Simulation summary

According to DFT-r2SCAN, Ag_Zn (site 2 of 3) in Ca5Zn3 (Fmmm, orthorhombic) (substitution level 1/12) has a substitutional energy of -0.2 eV.
According to TM, Ti_Nb (site 3 of 5) in Nb2AsP (C2, monoclinic) (substitution level 1/16) (remark: doubtful: it includes the strain energy of another functional's geometry) has a substitutional energy of 0.1 eV.